According to r²SCAN, the (0 1 0) surface plane of La27Pt17Sn (P1, triclinic) has a γ_surf of 0.81 J/m². According to r²SCAN, ordered Sr0.5Ca0.5P (P-62m, hexagonal) has a r2SCAN high-frequency relative permittivity of 6.86.